First-principles data

crystal  method  remark  log10 of the reverse rate constant in s⁻¹ at 300 °C, per site at unit coverages
elementary step SiI₂N(CH₃)₂* → N(CH₃)₂* + SiI₂* over the Si termination of hexagonal MoSi₂(10-11)  harmonic transition-state theory on optB88-vdW//rev-vdW-DF2  the same calculation in rev-vdW-DF2 missed its lab check on barriers; the surface itself rearranges; the barrier may be too low, as DFT didn't follow the whole path  6.5